crystal & case & method & remark & energy of mixing from Al2SeS and Ga2SeS as such sheets [meV/atom] \\
\hline
AlGaSeS & sheet & r2SCAN & doubtful: the cell and its end members may not have kept one structure & -29.47 \\